Calculated properties

| crystal | space group | functional | modulus of rigidity (G) [GPa] | Young's modulus [GPa] |
|---|---|---|---|---|
| Rb<sub>2</sub>Pt(CN)<sub>4</sub> | Imma | r²SCAN | 6 | 16 |